Simulation summary

| Crystal | Symmetry | Case | Theory | Remark | Result |
|---|---|---|---|---|---|
| Ca8MgZn5 | Amm2 | - | r2SCAN | - | density of states within about 0.4 eV of the Fermi level 0.620 states/eV per atom; energy of mixing from Ca4Mg3 and Ca4Zn3 in the I4/mmm structure -2.605 meV/atom |
| PtMg2SrGe | I4mm | - | optB86b-vdW | - | density of states within about 0.4 eV of the Fermi level 0.456 states/eV per atom |
| L12 Pt3Mn | - | Mg incorporated on the Mn sublattice (Mg_Mn), 1 out of 8 | HSE06 | - | density of states within about 0.4 eV of the Fermi level 0.503 states/eV per atom; spin polarisation near the Fermi level 8.41 %; net spin moment of the cell 35.03 μB; largest spin moment on one atom 4.312 μB |
| Ge3Sb2SeTe5 | P1 | - | LDA | doubtful | density of states within about 0.4 eV of the Fermi level 0.273 states/eV per atom |
| Cu2Ce2Mg | P4/mbm | Ca incorporated on the Mg sublattice (Ca_Mg), 1 out of 6 | PBEsol | doubtful | density of states within about 0.4 eV of the Fermi level 3.633 states/eV per atom; net spin moment of the cell 2.05 μB |
| RbUCuS3 | Cmcm | Zn substituting for Cu, 1 in 6 | LDA | - | density of states within about 0.4 eV of the Fermi level 1.083 states/eV per atom; spin polarisation near the Fermi level 95.58 %; net spin moment of the cell 13 μB; largest spin moment on one atom 1.877 μB |
| Hf2Ti3C2N3 | R-3m | - | r2SCAN | - | density of states within about 0.4 eV of the Fermi level 0.313 states/eV per atom |
| Nb2Ta4HfC7 | P-1 | neutral Hf-on-Nb antisite (Hf_Nb), 28-atom host supercell | r2SCAN+SOC | - | density of states within about 0.4 eV of the Fermi level 0.278 states/eV per atom |
| VTi3N4 | Cmmm | neutral vacancy on the vanadium sublattice (v_V), 32-atom host supercell | HSE06 | - | density of states within about 0.4 eV of the Fermi level 0.299 states/eV per atom |
| Sn2CoMg6 | P-62m | Au incorporated on the Mg sublattice (Au_Mg) (13-fold site), 1 out of 18 | HSE03 | - | density of states within about 0.4 eV of the Fermi level 0.299 states/eV per atom |
| Sn3WS5Se3 | Cm | Bi incorporated on the S sublattice (Bi_S) (site 1 of 3), 1 out of 10 | HSE06 | - | density of states within about 0.4 eV of the Fermi level 0.095 states/eV per atom |
| Zr5Ge3 | Fmmm | neutral vacancy on the Zr sublattice (V_Zr) (site 1 of 3), 32-atom host supercell | optPBE-vdW | - | density of states within about 0.4 eV of the Fermi level 0.887 states/eV per atom |
| ZnSc2Mg | P4/mmm | neutral vacancy on the Mg sublattice (V_Mg), 32-atom host supercell | LDA | - | density of states within about 0.4 eV of the Fermi level 1.031 states/eV per atom |
| Al5Ru6P | C2/m | Ga incorporated on the Al sublattice (Ga_Al) (site 2 of 3), 1 out of 10 | r2SCAN | - | density of states within about 0.4 eV of the Fermi level 0.553 states/eV per atom |
| TaHfSSe3 | P3m1 | neutral native Ta interstitial (Ta_i), 24-atom host supercell | rVV10 | - | density of states within about 0.4 eV of the Fermi level 0.512 states/eV per atom |
| Co2CaSi2N | I4/mmm | - | HSE12 | - | density of states within about 0.4 eV of the Fermi level 0.345 states/eV per atom |